Calculated properties

ordered TaW0.5Mo0.5Se4 (P3m1, no. 156) (-1.5% biaxial strain in the (0001) plane) was studied in PBE+D3(BJ), where its density of states within about 0.4 eV of the Fermi level equals 0.367 states/eV per atom, its energy relative to the unstrained cell equals 6.612 meV/atom and its mean in-plane stress, positive in tension equals -3.400 GPa.
Within GGA-PBEsol, Nb1 S1 Se1 (P-6m2, no. 187) (+3% uniaxial strain along [0001]) (remark: doubtful) is found to have a density of states within about 0.4 eV of the Fermi level of 0.695 states/eV per atom.
Within GGA-PBE, ordered Ni2Ge0.25Si0.75 (Pm, no. 6) (-3.6% uniaxial strain along [001]) is found to have a density of states within about 0.4 eV of the Fermi level of 0.406 states/eV per atom and a uniaxial stress, positive in tension of -7.738 GPa.
TiTaAl4 (Imma) (+2.4% biaxial strain in the (100) plane, other dimensions held) was studied in GGA-PBEsol, where its density of states within about 0.4 eV of the Fermi level equals 0.502 states/eV per atom, its energy relative to the unstrained cell equals 15.93 meV/atom and its mean in-plane stress, positive in tension equals 6.527 GPa.